DFT results

| formula | symmetry | case | method | surface energy [J/m²] |
|---|---|---|---|---|
| tetragonal Ta8MoGa2Sn | P4_2/mmc, no. 131 | (110) facet | DFT (r2SCAN) | 2.24 |
| orthorhombic Ti7GeO16 | Pmmm, no. 47 | (332) facet | DFT (r2SCAN) | 1.12 |